KAg2NbSe4 (Ama2) | r2SCAN+rVV10 | electron density-of-states effective mass: 2.6 mₑ | effective density of states in the conduction band at 300 K: 1e+20 cm^-3 | ΔE to next CB: 0.05 eV | valence-band hole effective mass: 1.4 mₑ | hole DOS effective mass: 2.6 mₑ | valence-band effective DOS at 300 K: 1e+20 cm^-3
ZnIrTa (Cmcm) | DFT-r2SCAN | average QTAIM atomic volume of Ta: 13.4 Å^3 | average QTAIM atomic volume of Ir: 21.5 Å^3 | average QTAIM atomic volume of Zn: 12.1 Å^3
Sn₂In₂CsBr₇ (Imm2) | r2SCAN+rVV10 | dNN(Sn–Br): 2.69 angstrom | dNN(In–Br): 2.99 angstrom | dNN(Cs–Br): 3.70 angstrom
MoTi₄N₄ (I4/m) | DFT-r2SCAN | V/N: 10.4 Å³ per atom
AlCoVTi (F4̄3m) | DFT-r2SCAN | hull distance: 31 meV/atom | atomization energy per atom: 4.83 eV atom⁻¹ | theoretical density: 5.66 g cm⁻³
BiRbCl₁₄ (P1) | r2SCAN+rVV10 | size of the Bi NMR quadrupolar coupling CQ: 175 MHz | highest pure quadrupole resonance frequency of bismuth: 28.6 MHz
NiLa₂TlO₆ (P2₁/c) | r2SCAN+U | hull distance: 75 meV/atom | theoretical density: 7.86 g cm⁻³ | heat of formation with spin-orbit effects included: -2.336 eV atom⁻¹
Pd₃YbB (Pm3̄m) | DFT-r2SCAN | plasma energy: 3.18 eV | square root of the mean-square Fermi velocity: 1.79 ×10⁵ m/s | figure of merit ρ0λ: 12.5 ×10⁻¹⁶ Ω m²
CuBa₂IO₆ (I4/mmm) | DFT-r2SCAN | interband ε2 at 3 eV: 0.81 | interband ε2 at 5 eV: 1.8
Ga₂PtSc₆ (Immm) | DFT-r2SCAN | density of states at the Fermi energy including spin-orbit interaction: 0.61 per eV per atom
GaCa₁₁P₉ (Iba2) | DFT-r2SCAN | shortest P–P bond length: 2.25 angstrom | dNN(Ga–P): 2.46 angstrom | dNN(Ca–P): 2.74 angstrom
InNi₂Mg (P6₃/mmc) | DFT-r2SCAN | spectral extent of optical hyperbolicity: 0.00 eV | average interband ε₂ between 800 and 2500 nm: 20
ScHfNiSi2 (C2/m) | DFT-r2SCAN | L*: 75 | CIELAB red-green coordinate a*: -1 | color parameter b*: 6 | CIELAB chroma C*: 6
La4AgIn12 (Im-3m) | DFT-r2SCAN (remark: metallic, and in good metals electrons carry most of the heat) | K/G: 1.80 | longitudinal acoustic velocity: 3.68 km s⁻¹ | transverse speed of sound: 2.08 km s⁻¹ | average sound velocity: 2.31 km s⁻¹ | θD: 231 K | minimum lattice contribution to the thermal conductivity: 0.49 W m-1 K-1
Ga₅AuTi₆ (Immm) | DFT-r2SCAN | DOS at the Fermi level: 0.45 per eV per atom
ZnBaS₂ (Pnma) | r2SCAN+rVV10 | conduction-band effective mass along b: 0.30 mₑ | me* along c: 0.50 mₑ | electron effective mass along [100]: 0.81 mₑ
AuRu₃Sc₄ (P4/mmm) | DFT-r2SCAN | ρλ figure of merit along the worst transport axis: 16.6 ×10⁻¹⁶ Ω m²
TiAg₃S₄ (I4̄2m) | DFT-r2SCAN | L*: 58 | CIELAB red-green coordinate a*: -2 | color parameter b*: -5 | CIELAB chroma C*: 5
Al₅Fe₂Hf (I4/mmm) | DFT-r2SCAN | reflectivity for light of wavelength 450 nm: 49 % | reflectivity for light of wavelength 550 nm: 54 % | reflectivity for light of wavelength 633 nm: 55 % | reflectivity for light of wavelength 650 nm: 55 %
Ti₄PdS₈ (F4̄3m) | DFT-r2SCAN | calculated band-gap energy: 0.00 eV
Ru₅NiY₆ (Cmmm) | DFT-r2SCAN | DOS at the Fermi level: 0.55 per eV per atom
Ag₃Li₄RbCl₁₂ (Im3̄) | DFT-r2SCAN | per-atom electron population of the occupied Rb(4p) states: 6.0 | mean energy of the filled rubidium 4p states measured from the Fermi level: -9.13 eV | per-atom electron population of the occupied Ag(4d) states: 9.4 | mean energy of the filled silver 4d states measured from the Fermi level: -3.79 eV | per-atom electron population of the occupied Cl(3p) states: 5.5 | mean energy of the filled chlorine 3p states measured from the Fermi level: -2.29 eV
VMnSb (F-43m) | DFT-r2SCAN | interband ε2 at 3 eV: 18 | interband ε2 at 5 eV: 10
BaCaPd (P21/m) | DFT-r2SCAN | reflectivity for light of wavelength 450 nm: 36 % | reflectivity for light of wavelength 550 nm: 51 % | reflectivity for light of wavelength 633 nm: 53 % | reflectivity for light of wavelength 650 nm: 55 %
CuYCaS₃ (Cmcm) | DFT-r2SCAN | Eg (r2SCAN, no SOC): 1.53 eV
Al₆FeGe₂ (P6̄2m) | DFT-r2SCAN | ρλ figure of merit along the worst transport axis: 39.1 ×10⁻¹⁶ Ω m²
Ga₃Pt₂Y (P6/mmm) | DFT-r2SCAN | calculated Eg (with SOC): 0.00 eV
CrLiGeO₄ (Imma) | DFT-HSE06 | max abs(m) in Cr atomic spheres: 2.46 Bohr magnetons
Al₃Pd₂Nb (P4/mmm) | DFT-r2SCAN | Vzz at the Nb nucleus: 5.84 ×10²¹ V/m² | EFG asymmetry parameter η at the Nb site: 0.00 | size of the Nb NMR quadrupolar coupling CQ: 45.2 MHz | highest pure quadrupole resonance frequency of niobium: 7.53 MHz | Vzz at the Pd nucleus: 3.37 ×10²¹ V/m² | EFG asymmetry parameter η at the Pd site: 0.00
Rh₄Zr₃Ge₄ (Immm) | DFT-r2SCAN | enthalpy of formation: -0.90 eV atom⁻¹
BiCd₄O₁₀B₃ (Cm) | DFT-r2SCAN | slope of Eg versus pressure: 19.5 meV/GPa | calculated dE_g/d ln V: -2.29 eV | calculated volume deformation potential of the minimum direct band gap: -3.35 eV | bulk modulus B: 117 GPa
Sc2Pd4Au3 (C2/m) | DFT-r2SCAN | V/N: 16.6 Å³ per atom